Simulation summary

Crystal	Symmetry	System	Method	Remark	Result
HCHO adsorbed on the Al/Rh-terminated RhAl(110) surface	-	-	rev-vdW-DF2	this method missed its lab check on binding energies	harmonic free energy of adsorption at 10 Pa (200 °C) 0.08 eV; harmonic free energy of adsorption at 10 Pa (300 °C) 0.34 eV; harmonic free energy of adsorption at 10 Pa (400 °C) 0.60 eV
H3PO4-assisted Si(NH2)3-NH2 + H2O reaction (aqueous Si–N cleavage, silicon nitride cluster model)	-	3 further explicit waters, etchant at 1 mol/L, associative path	PBE0-D3(BJ)/SMD//B3LYP-D4	this method missed its lab check; ωB97M-V's Si-N barriers are far below those from measured etch rates	Gibbs energy barrier at 25 °C (largest rise from the reactants or any minimum reached first) 39.1 kJ/mol; log10 of the Eyring rate per bond in s⁻¹ (25 °C, 1 mol/L of etchant) 5.9
monoclinic hafnium oxide	-	Ta interstitial	r²SCAN	-	distance from the Ta atom to its nearest neighbour, O (charge +5) 1.91 Å; distance from the Ta atom to its nearest neighbour, O (charge +4) 1.97 Å; distance from the Ta atom to its nearest neighbour, O (charge +2) 2.09 Å; distance from the Ta atom to its nearest neighbour, O (charge +1) 2.09 Å; distance from the Ta atom to its nearest neighbour, O (charge 0) 2.08 Å; distance from the Ta atom to its nearest neighbour, O (charge -1) 2.10 Å
α-Al2O3(0001) (hydroxylated, bridging OH: 15.3 nm⁻²)	-	band of the bend of OH bonded to two Al (the 2nd highest in wavenumber of 3 such; 2 modes per cell) at the reacting site before the step O-H* + HfI4 → O-HfI3* + HI, 1.4 nm² cell	rev-vdW-DF2	such values missed their lab check in r2SCAN+rVV10; less sure, as it couples to atoms that were held	harmonic wavenumber (intensity-weighted mean) 790 cm-1
gaseous CF3CH2	-	name: 2,2,2-trifluoroethyl radical	binary-encounter-Bethe (BEB) theory on Hartree-Fock orbitals with an ωB97M-V threshold	not checked against measurements	electron-impact ionization rate coefficient (Maxwellian electrons, kT = 2 eV) 4e-17 m³/s; electron-impact ionization rate coefficient (Maxwellian electrons, kT = 3 eV) 3.9e-16 m³/s; electron-impact ionization rate coefficient (Maxwellian electrons, kT = 5 eV) 3.5e-15 m³/s; electron-impact ionization rate coefficient (Maxwellian electrons, kT = 10 eV) 2.6e-14 m³/s
bixbyite indium oxide	Ia-3	Sr replacing In, S6-symmetric In site, charge -1	GGA-PBEsol	-	distance from Sr to O (the 6 nearest O) 2.41 Å; stretching force constant between Sr and O (the 6 nearest O) 3.4 eV/Å²
Si (silicon)	-	substitutional Ti atom	DD-RSH-CAM	this method missed its lab check	only stable charge 0.00 e
rhombohedral germanium telluride	-	Cr interstitial	HSE	a lower state may be missing; spin-orbit coupling matters here, and is left out; a less sure level; less sure for a partly filled d or f shell; a charge may not be stable; this method missed its lab check	transition level above valence band (+2/+1) 0.04 eV; transition level below conduction band (+2/+1) 0.69 eV
e + Nb(O)H → O + NbH+ + 2e (dissociative ionization, gas phase)	-	-	CCSD(T)//ωB97X-D3(BJ)	not checked against measurements; a large triples correction	thermochemical threshold energy at 0 K 14.81 eV
Co (cobalt)	Fm-3m	freestanding 1.4-nm-thick (111)-oriented thin film, 7 atomic layers, 300 K, current along [10-1]	RPBE on rescaled PBEsol geometries	not checked against measurements	ballistic conductance per width (Fermi level shifted by -0.2 eV) 21.9 G₀/nm; ballistic conductance per width (Fermi level shifted by -0.1 eV) 21.2 G₀/nm; ballistic conductance per width (Fermi level shifted by +0.1 eV) 23.2 G₀/nm; ballistic conductance per width (Fermi level shifted by +0.2 eV) 24.5 G₀/nm
Ru monomer at an A step (square microfacet) on Pt(111)	-	-	RPBE	the same calculation in r2SCAN+rVV10 missed its lab check on barriers; the adatom is metastable, as it's lower once it enters or rearranges the surface	hopping barrier on the upper terrace 0.187 eV; hopping barrier along the step's foot 0.852 eV; barrier for descending the step by a hop, from its upper edge 0.498 eV; Ehrlich-Schwoebel barrier by a hop (descent saddle less terrace saddle) 0.104 eV; barrier for descending the step by exchange, from its upper edge 0.152 eV; Ehrlich-Schwoebel barrier by exchange (descent saddle less terrace saddle) -0.242 eV
decomposition of adsorbed Al(Me-amd)I2 into adsorbed Al(Me-amd)I and one iodine adatom on the Al/Sc-terminated (111) surface of Al3Sc	-	Me-amd: N,N'-dimethylacetamidinate	rev-vdW-DF2	this method missed its lab check	energy of the transition state relative to the gas-phase reactant -1.96 eV
TaNI(a) → TaI(a) + N(a) step on an ε-TaN(10-11) slab terminated by N	-	-	harmonic transition-state theory on r2SCAN+rVV10//rev-vdW-DF2	the same calculation in rev-vdW-DF2 missed its lab check on barriers; the saddle has no imaginary mode on a rigid slab	log10 of the forward rate constant in s⁻¹ (200 °C) -3.3; log10 of the forward rate constant in s⁻¹ (300 °C) -0.5; log10 of the forward rate constant in s⁻¹ (400 °C) 1.5; log10 of the backward rate constant in s⁻¹ (300 °C, per site at unit coverages) 8.2
clean silicon(001)-2×1 with its top two layers of germanium	-	reaction SiHCl3(g) → SiHCl2* + Cl* (dissociative adsorption; the two halves go to the two atoms of one dimer) at whichever two nearby dimer atoms give the lowest path (bare Ge and bare Ge), 2.36 nm² cell	rev-vdW-DF2//r2SCAN+rVV10	not checked against measurements	adsorption energy before reaction (negative if bound) -0.37 eV; reaction energy (from the separated reactants to the product) -1.37 eV
reaction cyclo[C(CF3)CHC(CF3)OSiO]* → SiOC(CF3)(CHC(CF3)(O))* on Rh(211)	-	-	rev-vdW-DF2	not checked against measurements	reaction energy (each species adsorbed separately) 0.09 eV
cleavage of Al(CH3)ClF* into AlClF* and CH3* on γ-TiAl(110) terminated by Al	-	-	r2SCAN+rVV10//rev-vdW-DF2	the same calculation in rev-vdW-DF2 missed its lab check; the slab's lower magnetic state isn't used	activation barrier from the adsorbed reactant 0.64 eV; energy of the transition state relative to the gas-phase reactant -1.38 eV